First-principles data

* reaction Mo((CH3)3CN)2(N(CH3)2)2* → Mo((CH3)3CN)2(CH3NCH2)(N(CH3)2)* + H* on Si-terminated tetragonal MoSi2(112) precovered with 3.6 I per nm², 1.65 nm² surface supercell: harmonic transition-state theory on rev-vdW-DF2 (remark: this method missed its lab check on clean surfaces' barriers; may be too fast, as any rise to the separated fragments isn't counted) log10 of the forward rate coefficient in s⁻¹ at 200 °C -2.6, log10 of the forward rate coefficient in s⁻¹ at 300 °C 0.2, log10 of the forward rate coefficient in s⁻¹ at 400 °C 2.1
* the reaction Ni(CO)* → Ni* + CO* on Ni/Si-terminated NiSi(010) (axes b < a < c): harmonic transition-state theory on optB88-vdW//rev-vdW-DF2 (remark: the same calculation in rev-vdW-DF2 missed its lab check on barriers; the surface itself rearranges; no saddle was found on the path) log10 of the forward rate coefficient in s⁻¹ at 200 °C 7.9, log10 of the forward rate coefficient in s⁻¹ at 300 °C 8.9, log10 of the forward rate coefficient in s⁻¹ at 400 °C 9.6, log₁₀(k_−1/s⁻¹), reverse step, per site with θ = 1 for each reacting adsorbate, T = 300 °C 12.9
* elementary step Si₂Cl₆* → SiCl₂SiCl₃* + Cl* on the F-precovered (5.1 per nm²) Si-terminated PtSi(011) surface, axes b < a < c, 1.58 nm² surface supercell: harmonic transition-state theory on optB88-vdW//rev-vdW-DF2 (remark: the same calculation in rev-vdW-DF2 missed its lab check on clean surfaces' barriers; the layer rearranges into a higher form than its reference, and a lower one may exist; may be too fast, as any rise to the separated fragments isn't counted) log10 of the forward rate coefficient in s⁻¹ at 200 °C -16.5, log10 of the forward rate coefficient in s⁻¹ at 300 °C -11.5, log10 of the forward rate coefficient in s⁻¹ at 400 °C -8.0, log10 of the reactive sticking coefficient at 300 °C, neglecting site blocking by the layer -23.6
* AlH(N(CH₃)₃)* → AlH* + N(CH₃)₃* on the Al-terminated Ni₂Al₃(101̄1) surface: harmonic transition-state theory on RPBE//rev-vdW-DF2 log10 of the forward rate coefficient in s⁻¹ at 200 °C 7.8, log10 of the forward rate coefficient in s⁻¹ at 300 °C 8.8, log10 of the forward rate coefficient in s⁻¹ at 400 °C 9.6, log₁₀(k_−1/s⁻¹), reverse step, per site with θ = 1 for each reacting adsorbate, T = 300 °C 9.2
* BHN(C(CH₃)(NCH₃))(CH₃)* + H* formation from BH₂N(C(CH₃)(NCH₃))(CH₃)* on a (111)-oriented Rh surface: harmonic transition-state theory on r2SCAN+rVV10//rev-vdW-DF2 (remark: the same calculation in rev-vdW-DF2 missed its lab check on barriers; a lower, chelated state may have been missed; the slab's lower magnetic state isn't used) log10 of the forward rate coefficient in s⁻¹ at 200 °C 13.0, log10 of the forward rate coefficient in s⁻¹ at 300 °C 13.1, log10 of the forward rate coefficient in s⁻¹ at 400 °C 13.1
* chlorine transfer to the surface (RuCl₄* → RuCl₃* + Cl*) on Al-terminated RuAl(100) with an initial Al adatom density of 14.9 nm⁻², 1.07 nm² surface supercell: harmonic transition-state theory on optB88-vdW//rev-vdW-DF2 (remark: the same calculation in rev-vdW-DF2 missed its lab check on clean surfaces' barriers; an adsorbed state may be short-lived; the saddle has no imaginary mode on a rigid slab; the layer is metastable; the saddle is mainly another motion than the bond's breaking; may be too fast, as any rise to the separated fragments isn't counted) log10 of the forward rate coefficient in s⁻¹ at 200 °C 11.8, log10 of the forward rate coefficient in s⁻¹ at 300 °C 11.9, log10 of the forward rate coefficient in s⁻¹ at 400 °C 12.0
* decomposition of surface-bound CH₃OH to surface-bound CH₃O and H on Ir(111) with 2.9 coadsorbed CH₂CHCH₂ per nm², 1.03 nm² surface supercell: harmonic transition-state theory on r2SCAN+rVV10//rev-vdW-DF2 (remark: the same calculation in rev-vdW-DF2 missed its lab check on clean surfaces' barriers) log10 of the forward rate coefficient in s⁻¹ at 200 °C 8.2, log10 of the forward rate coefficient in s⁻¹ at 300 °C 8.8, log10 of the forward rate coefficient in s⁻¹ at 400 °C 9.2, log₁₀(k_−1/s⁻¹), reverse step, per site with θ = 1 for each reacting adsorbate, T = 300 °C 7.1
* reaction Si₂H₆* + Cl* → SiH₃SiH₂* + HCl* on Si-terminated tetragonal WSi₂(112) precovered with 8.0 Cl per nm², 1.24 nm² surface supercell: harmonic transition-state theory on rev-vdW-DF2 (remark: this method missed its lab check on clean surfaces' barriers; the surface itself rearranges; the layer rearranges into a lower form than its reference; the layer has a lower arrangement that the search missed; the barrier may be too high, as the path starts above the reactants' lowest state; the layer rearranges into a higher form than its reference, and a lower one may exist; may include a further rebuilding of the surface) common logarithm of the rate constant of the forward reaction in s⁻¹ per site, at 200 °C and unit coverages -9.9, common logarithm of the rate constant of the forward reaction in s⁻¹ per site, at 300 °C and unit coverages -6.2, common logarithm of the rate constant of the forward reaction in s⁻¹ per site, at 400 °C and unit coverages -3.5
* the reaction N2H4* → 2 NH2* on Ru(0001) precovered with 1.9 chd per nm², 1.59 nm² cell, chd: 1,3-cyclohexadiene: harmonic transition-state theory on r2SCAN+rVV10//rev-vdW-DF2 (remark: the same calculation in rev-vdW-DF2 missed its lab check on clean surfaces' barriers) log10 of the forward rate coefficient in s⁻¹ at 200 °C 10.2, log10 of the forward rate coefficient in s⁻¹ at 300 °C 10.7, log10 of the forward rate coefficient in s⁻¹ at 400 °C 11.1, log₁₀(k_−1/s⁻¹), reverse step, per site with θ = 1 for each reacting adsorbate, T = 300 °C -7.8
* SiH₃SiH(a) → SiH₃(a) + SiH(a), CoSi₂(110), Co/Si termination: harmonic transition-state theory on optB88-vdW//rev-vdW-DF2 (remark: the same calculation in rev-vdW-DF2 missed its lab check on barriers; the barrier may be far too high, as the path may not begin at the reactant's lowest pose) log10 of the forward rate coefficient in s⁻¹ at 200 °C 3.8, log10 of the forward rate coefficient in s⁻¹ at 300 °C 5.6, log10 of the forward rate coefficient in s⁻¹ at 400 °C 6.8, log₁₀(k_−1/s⁻¹), reverse step, per site with θ = 1 for each reacting adsorbate, T = 300 °C 4.6
* surface step ScI₂* + H* → ScI* + HI* on the Sc/Si-terminated (010) surface of ScSi, indexed with axes c < a < b: harmonic transition-state theory on rev-vdW-DF2 (remark: this method missed its lab check on barriers; close to its periodic image, so may depend on the cell's size; a lower minimum lies just before the saddle; no saddle, and the path may rise further) common logarithm of the rate constant of the forward reaction in s⁻¹ per site, at 200 °C and unit coverages -18.6, common logarithm of the rate constant of the forward reaction in s⁻¹ per site, at 300 °C and unit coverages -12.8, common logarithm of the rate constant of the forward reaction in s⁻¹ per site, at 400 °C and unit coverages -8.8
* reaction Cu(P(CH3)3)(Cp)* → Cu(P(CH3)3)* + (Cp)* on Al-terminated θ-CuAl2(001) precovered with 6.0 C2H5 per nm², 1.83 nm² surface supercell: harmonic transition-state theory on optB88-vdW//rev-vdW-DF2 (remark: the same calculation in rev-vdW-DF2 missed its lab check on clean surfaces' barriers; the surface itself rearranges; it may split as it lands; the saddle has no imaginary mode on a rigid slab; the layer rearranges into a higher form than its reference, and a lower one may exist; the search may have missed a lower arrangement of the layer; getting through the layer probably has a higher barrier; may be too fast, as any rise to the separated fragments isn't counted) log10 of the forward rate coefficient in s⁻¹ at 200 °C -12.6, log10 of the forward rate coefficient in s⁻¹ at 300 °C -8.8, log10 of the forward rate coefficient in s⁻¹ at 400 °C -6.1